Computed values

Task: estimate the hybrid DFT (HSE06) result for ordered Ba0.25Sr0.75Po (Pm-3m).
Answer: theoretical VBM–CBM gap 2.18 eV

Task: estimate the DFT-PBEsol result for the (11-20) surface of MgLa2MnO6 (R-3) (5.5 Å film).
Answer: theoretical VBM–CBM gap 0.93 eV

Task: estimate the BEEF-vdW result for the (11-20) surface of CoCuSnBi (P3m1) (6.1 Å film).
Answer: theoretical VBM–CBM gap 0.00 eV

Task: estimate the HISS+SOC result for RhCu2I6 (R-3).
Answer: theoretical VBM–CBM gap 0.00 eV

Q: What does vdW-DF-C09 give for Hf3WY3N8 (R-3m)?
A: The theoretical VBM–CBM gap is 0.00 eV.

Task: estimate the hybrid DFT (HSE06) result for the (010) surface of ZrTiMo2C4 (C2/m) (6.2 Å film).
Answer: theoretical VBM–CBM gap 0.00 eV

Task: estimate the BEEF-vdW result for the (10-11) face of dititanium nitride (Ti2N) (P-31m) (12.9 Å film).
Answer: theoretical VBM–CBM gap 0.00 eV

Task: estimate the rev-vdW-DF2 result for Au3Zr (Pmmn).
Answer: theoretical VBM–CBM gap 0.00 eV

Q: What does HISS give for the (100) surface of Ni3Ge (I4/mmm) (5.4 Å film)?
A: The theoretical VBM–CBM gap is 0.00 eV.

Task: estimate the HSE03 result for a thin (11-20)-oriented layer of nickel(III) fluoride (NiF3) (about 10 Å thick, with H for the outermost F).
Answer: theoretical VBM–CBM gap 1.07 eV

Task: estimate the DFT-PBEsol result for the (10-10) face of SnInPt4Ba2 (P-3m1) (4.0 Å film).
Answer: theoretical VBM–CBM gap 0.00 eV

Q: What does hybrid DFT (HSE06) give for the (11-20) face of PtCoIr2 (R3m) (5.4 Å film)?
A: The theoretical VBM–CBM gap is 0.00 eV.